RPBE run on adsorbed Ti cluster of size n = 5 on Ir(111), lowest-energy structure found, unreacted with the surface (remark: the same calculation in r2SCAN+rVV10 missed its lab check) finished: cluster binding energy per atom vs. separated adatoms on the surface (positive = bound) = -0.48 eV, single-atom removal energy, referenced to an isolated adatom on the surface = -0.85 eV, energy per metal atom referenced to the bulk phase of the metal = -0.80 eV, per-atom atomisation energy of the adsorbed cluster into gas-phase atoms, leaving the clean slab = 5.62 eV, dissociation energy into adsorbed 3-atom and 2-atom clusters = -1.12 eV
GGA-PBEsol run on Rh_3/β-Si3N4(10-10) with surface NH2 and NH densities of 4.5 and 4.5 nm⁻², respectively, lowest-energy structure found, unreacted with the surface (remark: the same calculation in r2SCAN+rVV10 missed its lab check; an atom lies within the surface; may include a change of the surface itself; the flat form isn't level) finished: cluster binding energy per atom vs. separated adatoms on the surface (positive = bound) = 0.77 eV, single-atom removal energy, referenced to an isolated adatom on the surface = 1.56 eV
RPBE run on adsorbed Pd cluster of size n = 6 on Co(0001), lowest-energy structure found, unreacted with the surface (remark: the same calculation in r2SCAN+rVV10 missed its lab check; a larger cell may hold a lower, longer shape) finished: cluster binding energy per atom vs. separated adatoms on the surface (positive = bound) = 0.29 eV, single-atom removal energy, referenced to an isolated adatom on the surface = 0.66 eV, per-atom atomisation energy of the adsorbed cluster into gas-phase atoms, leaving the clean slab = 3.13 eV, dissociation energy into adsorbed 4-atom and 2-atom clusters = 0.85 eV, dissociation energy into adsorbed 3-atom and 3-atom clusters = 0.69 eV
r2SCAN+rVV10 run on Rh_5 on single-layer WS2, lowest-energy structure found, unreacted with the surface (remark: this method missed its lab check) finished: cluster binding energy per atom vs. separated adatoms on the surface (positive = bound) = 0.88 eV, single-atom removal energy, referenced to an isolated adatom on the surface = 1.16 eV, energy per metal atom referenced to the bulk phase of the metal = 2.24 eV, per-atom atomisation energy of the adsorbed cluster into gas-phase atoms, leaving the clean slab = 3.54 eV, dissociation energy into adsorbed 3-atom and 2-atom clusters = 2.02 eV